HSE12s gives the (010) face of AuCaSr2 (Pnma) (10.3-Å-thick slab) a calculated Eg of 0.00 eV.
SCAN gives a neutral Na interstitial in Na2Te3Mo3O16 (C2) (24-atom cell) a total spin moment ms of the cell of 1 μB and a maximum atom-resolved spin moment of 0.676 μB.
PBEsol gives the (11-20) face of Al2As2Sr (P6_3/mmc) (6.0-Å-thick slab) a calculated Eg of 0.00 eV.
PBEsol gives the (001) surface of ErTiGe (P4/nmm) (7.6 Å film) a near-Fermi-level density of states (DOS, window half-width ≈ 0.2 eV) of 3.110 states/eV per atom, a spin polarization around the Fermi energy of -68.99 % and a maximum atom-resolved spin moment of 2.492 μB.